According to mBEEF, tetragonal Cu₃AsS₄ (I4̄2m) has a density of states within about 0.4 eV of the Fermi energy of 0.178 states/eV per atom.
At the SevenNet-l3i5 (machine-learned potential) level, orthorhombic Pt₂RhB (Pmmn) shows a wavenumber of the lowest-lying optical phonon at the Brillouin zone centre (negative if imaginary) of 46.15 cm-1.